Simulation summary

At the r2SCAN+rVV10 level, (Mg, Hf) co-doped layered hexagonal GaN with 25% Mg and 25% Hf on the cation sites, layers held flat (no applied stress, one SQS realization with cell contents Ga24Mg12Hf12N48) (remark: not checked against measurements) shows an energy relative to the wurtzite phase of 115.2 meV per formula unit.
At the DFT-PBEsol level, vacancy-compensated Zn-substituted B1-Al0.75Sc0.25N (dopant cation fraction 6.25%, 2.08% of N sites empty) (no applied stress, one SQS realization with cell contents Al33Sc12Zn3N47) (remark: the same calculation in r2SCAN+rVV10 missed its lab check) shows an energy relative to the wurtzite phase of 73.5 meV per formula unit.
At the HSE06 on r2SCAN+rVV10 geometries level, rock salt AlN with Ca on 4.17% of the cation sites and Zr on 4.17% of the cation sites (stress-free, one quasi-random Al44Ca2Zr2N48 cell) (remark: the same calculation in r2SCAN+rVV10 missed its lab check) shows an energy relative to the wurtzite phase of 292.7 meV per formula unit.
At the DFT-r2SCAN level, graphitic-like hexagonal AlN (planarity enforced) with all-Sc cation columns along c making up 16.7% of the cation sites (Al40Sc8N48 periodic cell, no epitaxial constraint, relaxed lattice) (remark: not checked against measurements) shows an energy relative to the wurtzite phase of 176.0 meV per formula unit.
According to DFT-PBEsol, layered h-AlN (constrained flat) with 8.33% In on the cation sublattice and the dopants successively filling adjacent c-planes (Al44In4N48 periodic cell, no epitaxial constraint, relaxed lattice) (remark: not checked against measurements) has an energy relative to the wurtzite phase of 239.9 meV per formula unit.
At the DFT-r2SCAN level, hexagonal ZnO (layered, sheets fixed flat) with an average Mg cation-site occupancy of 50% and the dopants limited to every second layer perpendicular to c (Zn24Mg24O48 periodic cell, no epitaxial constraint, relaxed lattice) (remark: not checked against measurements) shows an energy relative to the wurtzite phase of 11.3 meV per formula unit.
At the DFT (LDA) level, zb-GaN:Y with Y on 50% of cation sites (no applied stress, one SQS realization with cell contents Ga24Y24N48) (remark: not checked against measurements) shows an energy relative to the wurtzite phase of 129.0 meV per formula unit.
According to r2SCAN+rVV10, cubic rocksalt (B1) GaN with magnesium and titanium substituting 8.33% and 8.33% of the cations, respectively (no applied stress, one SQS realization with cell contents Ga40Mg4Ti4N48) (remark: this method missed its lab check) has an energy relative to the wurtzite phase of 642.5 meV per formula unit.